DFT results

compound, space group, system, functional, remark, result
SnCdAsP, Cc, positive charge carriers (holes), r²SCAN with spin–orbit coupling, "The undoped crystal's own electrons and holes change the coefficient by 10 μV/K or more up to 10¹⁸ per cm³ at 600 K and up to 10¹⁹ at 900 K, and the second set's often at heavier doping and lower temperature too. Those values, of which some even have their sign reversed, hang on the gap, and on giving electrons and holes the same relaxation time. r2SCAN usually makes a gap too narrow. HSE06 gives these bands a gap of 0.74 eV", peak τ-scaled power factor σS²/τ at room temperature under the constraint abs(S) ≥ 100 μV K⁻¹ 8.0 ×10¹⁰ W/(m K² s); peak τ-scaled power factor σS²/τ at 600 K under the constraint abs(S) ≥ 100 μV K⁻¹ 33 ×10¹⁰ W/(m K² s)
In2Cu2Te3S, C2, calculated at 300 K, r²SCAN+rVV10, -, cubic force at classical thermal amplitudes (% of harmonic) 23; Γ_4ph as a percentage of Γ_total for heat-carrying phonons 15; percent of lattice heat conduction due to interband phonon tunneling 1
TaTiCa2O6, P21/m, -, r²SCAN+U, without LO-TO splitting, top zone-centre optical mode 843 cm⁻¹
C2H4CuN8O2, P-1, -, r²SCAN+rVV10, without LO-TO splitting, top zone-centre optical mode 3326 cm⁻¹
ZnAgAsO4, I-4, -, r2SCAN, -, maximum Pockels coefficient r_max 1.83 pm/V; largest product of the cubed refractive index and the Pockels coefficient 12.1 pm/V; max. EO figure of merit n³r/εr (εr parallel to the field) 1.36 pm/V
PtSc6O12, R-3, -, r2SCAN, -, phonon band center 362 cm⁻¹; Debye temperature θD from the average phonon frequency 695 K; largest gap in the vibrational density of states (VDOS) 21 cm⁻¹; zero-point energy 67.4 meV atom⁻¹; heat capacity per unit mass at constant volume and 298 K 0.551 J g⁻¹ K⁻¹
Al3Mo, C2/m, -, r2SCAN, -, phonon band center 271 cm⁻¹; Debye temperature θD from the average phonon frequency 520 K; largest gap in the vibrational density of states (VDOS) 0 cm⁻¹; zero-point energy 50.4 meV atom⁻¹; heat capacity per unit mass at constant volume and 298 K 0.485 J g⁻¹ K⁻¹
Cu2MnSiS4, I-42m, at 300 K, r2SCAN, -, phonon thermal conductivity in the a direction inside one 100 nm grain 2.7 W/m·K; κL along b in a single 100 nm grain 2.7 W/m·K; phonon thermal conductivity in the c direction inside one 100 nm grain 2.4 W/m·K